Calculated properties

magnesium arsenide Mg<sub>3</sub>As<sub>2</sub> (Pn-3m, cubic), (001) in-plane biaxial strain of +2.4% by LDA → E<sub>strained</sub> − E<sub>unstrained</sub> 8.549 meV per atom, average in-plane stress (tensile positive) 2.453 GPa
defect chalcopyrite HgAl2Se4 (I-4), -1.5% biaxial strain in the (110) plane by MACE-MPA-0 (machine-learned potential) → E<sub>strained</sub> − E<sub>unstrained</sub> 2.774 meV per atom, average in-plane stress (tensile positive) -1.102 GPa